First-principles data

| Crystal | Space group | Theory | Result |
|---|---|---|---|
| YTiSi | P4/nmm | r²SCAN | largest atomic moment 0.70 μB; magnetisation 0.09 T; size of the spin polarisation at Fermi level 31 %; lead of parallel spins over the best other order 38 meV per magnetic atom |
| SrNi2Si | P63/mmc | r2SCAN+rVV10 | bulk modulus 89 GPa |